otherwise H-covered Si(001)-2×1, reaction SiCl3* + H* → SiCl2* + HCl(g) (elimination from an adsorbed fragment; the group's Cl leaves with the other site's H) at neighbouring atoms of two dimers in one row (Si-SiCl3 and Si-H), 2.36 nm² cell; HSE06-D3(BJ)//r2SCAN+rVV10 (remark: not checked against measurements; a lower path may exist; the path's product lies well above the lowest); reverse barrier (from the adsorbed products): 0.12 eV; overall barrier (largest rise from any state to a later one, desorption included): 3.46 eV
a regular O atom near the interface of amorphous Al2O3 on amorphous InGaZn4O7, 5.1 Å into the amorphous Al2O3 from interface 2, total charge +1, reaction: O-H → H on another O, sought towards the channel's middle; HISS (remark: one path at one site in one model; the products have a lower arrangement; not checked against measurements); reverse barrier: 0.71 eV; reaction energy (final less initial state): 0.98 eV
α-cristobalite SiO2(101) with 4.9 single silanols per nm², etch step (*O)2SnF2 + HF(g) + H2O(g) → (*O)SnF3···*OH + H2O(g) (HF adding across the Sn-O back bond, with H2O as the proton's relay; once the site has reacted with 1 HF; Sn in place of the reacting Si atom; the site also has a dative bond to *OH), 1.63 nm² cell; rev-vdW-DF2//r2SCAN+rVV10 (remark: r2SCAN+rVV10 missed its lab check on barriers; a barrierless path may exist; a higher saddle may lie on the way; the product is barely a minimum; the saddle covers only a later part of the step; the saddle covers only part of the step); reverse barrier (from the adsorbed products): 0.01 eV
HfO2(001) (monoclinic phase, bare surface), etch step Cl2(g) → Cl (on 1 Hf and 1 O) + Cl (on 2 Hf) (Cl2 breaking its Cl-Cl bond), 1.06 nm² surface cell; rev-vdW-DF2//r2SCAN+rVV10 (remark: not checked against measurements; a barrierless path may exist; a higher saddle may lie on the way; the saddle covers only a later part of the step; the saddle covers only part of the step; the saddle may be that of another motion; the surface is metastable, as it has a lower form); reverse barrier: 0.39 eV
oxygen vacancy near the a-HfO2/a-InGa3Zn2O8 interface, 1.0 Å into the amorphous HfO2 from interface 1, total charge 0, reaction: the O vacancy + H2 → 2 H on its cations; RPBE (remark: one path at one site in one model; the H2 is bound to the site; not checked against measurements); reverse barrier: 1.32 eV
unsaturated bond on a Ge atom bonded to three O atoms, close to the interface of GeO2 on Ge(001), 3.7 Å into the amorphous GeO2 from interface 2, total charge 0, reaction: Ge-H + H2O → Ge-OH + H2; r2SCAN+rVV10 (remark: one path at one site in one model; the products have a lower arrangement; not checked against measurements); reverse barrier: 1.61 eV; reaction energy (final less initial state): 0.56 eV